First-principles data

Al substituting for Ru at the Σ5 (210)[001] symmetric tilt grain boundary in CsCl-type RuAl, substituting for Ru 1.6 Å from the boundary plane, one antisite atom per 1.19 nm² by r2SCAN (remark: not checked against measurements) → segregation energy from a substitutional site in bulk RuAl (negative if bound) 0.34 eV
W substituting for Ru at the coincidence interface of RuAl(110) with Si-terminated 3C-SiC(111), substituting for Ru 3.2 Å from the interface plane, one solute atom per 1.64 nm², matched at 13:20 surface cells, rotated by 16.1°, SiC strained by 0.8% and -1.3% by r2SCAN (remark: not checked against measurements; an idealized interface, with no sites tried inside the SiC; the host has moments that may be an artifact) → segregation energy from a substitutional site in bulk RuAl (negative if bound) 0.00 eV
W substituting for Al at the coincidence interface of RuAl(110) with Ta-terminated WC-type TaN(0001), one solute atom per 1.51 nm², matched at 6:10 surface cells, rotated by 24.7°, TaN strained by 1.6% and -0.5% by r2SCAN (remark: not checked against measurements; an idealized interface, with no sites tried inside the TaN) → segregation energy from a substitutional site in bulk RuAl (negative if bound) (most stable site) 0.14 eV
Ni replacing Al at the metastable variant of the coincidence interface between RuAl(110) and α-quartz SiO2(0001) with O termination, solute on the most compressed Al site, one per 1.26 nm², 10:6 cell match, 0° rotation, SiO2 strain 1.1% and -1% by r2SCAN (remark: not checked against measurements; an idealized interface, with no sites tried inside the SiO2; the partner has distorted; the clean interface may be only metastable; the host has moments that may be an artifact; the interface was relaxed in a higher electronic state) → segregation energy from a substitutional site in bulk RuAl (negative if bound) 0.03 eV